DFT results

At the DFT-PBEsol level, TiRhCu2 (I4/mmm) (+1.5% uniaxial strain along [100]) shows a density of states within about 0.2 eV of the Fermi level of 0.416 states/eV per atom, a mean Fermi velocity of 3.841 10⁵ m/s, an energy relative to the unstrained cell of 1.004 meV/atom and a uniaxial stress, positive in tension of 1.927 GPa. According to DFT (r2SCAN), Ni₃Ag₂PtCu₉ (Cm, monoclinic) has a density of states within about 0.4 eV of the Fermi level of 0.552 states/eV per atom, a spin polarisation near the Fermi level of -38.99 % and a largest spin moment on one atom of 0.543 μB. At the hybrid DFT (HSE06) level, Bi₆O₈S (R3̄, rhombohedral) shows a computed band gap of 2.8 eV. At the DFT-PBEsol level, UFeGa₅ (P4/mmm, tetragonal) (+2% strain applied along the [110] axis) (remark: doubtful) shows a net magnetic moment of 0.2 μB/atom. At the DFT (r2SCAN) level, TiNi₃SiGe (P6̄m2, hexagonal) shows a volume of 12 Å³/atom. According to hybrid DFT (HSE06), ScPd₆Bi (P4/mmm, tetragonal) has a density of states within about 0.2 eV of the Fermi level of 0.257 states/eV per atom. According to DFT (r2SCAN), WIr₅ (Amm2, orthorhombic) (under biaxial strain of -2.4% in the (100) plane) has a density of states within about 0.2 eV of the Fermi level of 0.780 states/eV per atom, an energy relative to the unstrained cell of 40.71 meV/atom and a mean in-plane stress, positive in tension of -19.67 GPa. At the hybrid DFT (HSE06) level, MgScIr4 (F-43m) (on the lattice of MgYIr4) shows a density of states within about 0.2 eV of the Fermi level of 0.690 states/eV per atom. According to DFT-PBEsol, InGe₂Te₃ (Immm, orthorhombic) (under biaxial strain of -1.5% in the (001) plane) has a density of states within about 0.2 eV of the Fermi level of 0.311 states/eV per atom, an energy relative to the unstrained cell of 3.440 meV/atom and a mean in-plane stress, positive in tension of -1.473 GPa. According to hybrid DFT (HSE06), HCdOF (Pmn2₁, orthorhombic) has a formation energy of -1.6 eV/atom. According to DFT-PBEsol, KBaP (F4̄3m, cubic) (under biaxial strain of +1.2% in the (110) plane) has a mean electron effective mass of 0.25 m_e. According to evGW0@r2SCAN, CO₂ (P4₂/mnm, tetragonal) (initial structure: P41212) has a computed band gap of 11.0 eV. According to PBEsol+D3, NaBrF₂ (R3̄m, rhombohedral) has a hole mass (harmonic mean over directions) of 1.285 m_e. At the DFT-PBEsol level, H-type La₂Si₂O₇ (P1̄, triclinic) (+1.5% strain applied along the [010] axis) shows an energy relative to the unstrained cell of 1.251 meV/atom and a uniaxial stress, positive in tension of 2.043 GPa. According to HSE06@PBE, NaLiSn4Cl10 (I422) (at 2 GPa) has a computed band gap of 3.6 eV. At the SevenNet-0 (machine-learned potential) level, CeAg3Sb2 (P-3m1) shows a volume of 23 Å³/atom. At the DFT (r2SCAN) level, Fr₃HBr₂ (P3̄m1, trigonal) shows a shear modulus (Hill average) of 4.85 GPa, a Young's modulus (Hill average) of 12.50 GPa, an elastic constant C11 of 14.79 GPa, an elastic constant C12 of 5.96 GPa and an elastic constant C13 of 8.20 GPa. At the DFT (r2SCAN) level, CuAg₄Zn₄ (I4/mmm, tetragonal) shows a bulk modulus of 109 GPa. At the DFT-PBEsol level, Cu₅Al₂ (I4/mmm, tetragonal) (at 2.5 GPa) shows a density of states within about 0.2 eV of the Fermi level of 0.260 states/eV per atom. At the OFR2 level, BaBiO3 (Pm-3m) (at 6 GPa) shows a density of states within about 0.2 eV of the Fermi level of 0.152 states/eV per atom. At the DFT-PBEsol level, NbMo₂Pt₂Si₆ (Cm, monoclinic) shows a formation energy of -0.4 eV/atom. At the optB88-vdW level, MoW3Te8 (Cc) (remark: doubtful: it includes the strain energy of another functional's geometry) shows a formation energy of -0.1 eV/atom. At the EAM (force field) level, CoPt₃ (P4/nmm, tetragonal) shows a lowest optical phonon at the zone centre (negative if imaginary) of 44.14 cm⁻¹. At the hybrid DFT (HSE06) level, Sb₂InSn (P4/mmm, tetragonal) (under biaxial strain of -1% in the (001) plane) (remark: doubtful: the k-mesh, or the interpolation on it, may be too coarse) shows a density of states within about 0.2 eV of the Fermi level of 0.462 states/eV per atom and a mean Fermi velocity of 9.027 10⁵ m/s. At the DFT-PBEsol level, YAuCu4 (F-43m) (remark: without LO-TO splitting) shows a highest zone-center phonon frequency of 292 cm-1. According to PET-OMat-S (machine-learned potential), TaW₆Nb (P4/mmm, tetragonal) has a volume of 17 Å³/atom. At the r2SCAN+D3(BJ) level, C7H7N5O2S (P-1) (remark: without LO-TO splitting) shows a highest zone-center phonon frequency of 3592 cm-1. According to hybrid DFT (HSE06), MnPt2Se6 (C2/m) (spins alternating (001) planes) has a largest spin moment on one atom of 3.732 μB. According to DFT (LDA), AuCl₃ (P2₁/c, monoclinic) has a mean electron effective mass of 1.75 m_e. At the DFT (r2SCAN) level, Pt₄Ni₂Pd₃ (Immm, orthorhombic) shows a volume of 14 Å³/atom. According to HSE06@PBE, LaYTa₂O₈ (C2, monoclinic) (under biaxial strain of +1% in the (001) plane) has a computed band gap of 6.0 eV. At the DD-r2SCANH level, PbZnTe₂ (R3m, rhombohedral) (ε_biax = +2% in the (0001) plane, all other strains zero) shows a computed smallest direct gap of 1.304 eV.